Q: What does PET-MAD-S 1.6 (machine-learned potential) give for Pb2Ir2Mg (space group Pmmn, No. 59)?
A: The formation energy per atom is -0.02 eV atom⁻¹.

Q: What does r2SCAN give for Li2RbTlTe2 (space group P4mm, No. 99)?
A: The elastic tensor component C11 is 33.98 GPa, the elastic tensor component C12 is 2.52 GPa, the elastic tensor component C13 is 12.28 GPa, the elastic tensor component C33 is 20.22 GPa and the elastic tensor component C44 is -0.80 GPa.

Task: estimate the rev-vdW-DF2 result for dry ice (carbon dioxide) (uniaxial [110] strain of +3%, laterally clamped) (remark: doubtful).
Answer: direction-averaged hole mass mh (harmonic mean) 4.712 m0

Task: estimate the r2SCAN result for PtHf2Si2 (space group C2/m, No. 12).
Answer: formation energy per atom -0.99 eV atom⁻¹